First-principles data

At the rev-vdW-DF2//r2SCAN+rVV10 level, the reaction Zr* + 4 F* + CH3COOH(g) → Zr vacancy + ZrF3(CH3COO)(g) + HF(g) at a top Zr atom (originally bonded to 6 F; already out on the surface, 6.4 Å from its lattice site) on fluorinated monoclinic ZrO2(-111), with 18.0 F per nm² (in a rebuilt form of the surface, 1.33 nm² cell) (remark: r2SCAN+rVV10 missed its lab check on which materials etch; the surface has many rebuilt forms, and lower ones may exist; the surface is metastable, as it has a lower form) shows a ΔE_overall per atom removed of 2.18 eV.
At the rev-vdW-DF2//r2SCAN+rVV10 level, the reaction Sn* + 4 F* + 3 Zn(C2H5)2(g) → Sn vacancy + SnF(C2H5)3(g) + 3 ZnF(C2H5)(g) at a top Sn atom (originally bonded to 6 F) on (001) surface of SnF4 (1.65 nm² supercell) (remark: r2SCAN+rVV10 missed its lab check on which materials etch) shows a ΔE_overall per atom removed of 1.44 eV.